Computed values

* NiAuS2 (space group P6_3/mmc): r2SCAN plasma frequency 2.41 eV, √⟨v_F²⟩ 3.11 ×10⁵ m/s, product of electrical resistivity ρ and carrier mean free path λ 31.4 ×10⁻¹⁶ Ω m², min. plasma freq. 0.80 eV, ωp,max 2.89 eV, ρλ product along the best axis 21.9 ×10⁻¹⁶ Ω m²
* ilmenite silver antimonate (space group R-3): r2SCAN avg. Bader vol. (Ag) 18.7 Å³, avg. Bader vol. (Sb) 9.3 Å³, avg. Bader vol. (O) 13.7 Å³
* TlBCl4 (space group P-42_1c): r2SCAN+rVV10 theoretical Eg 5.05 eV
* C11H12O3 (space group P21): r2SCAN+rVV10 avg. Bader vol. (C) 7.9 Å³, avg. Bader vol. (H) 6.6 Å³, avg. Bader vol. (O) 17.9 Å³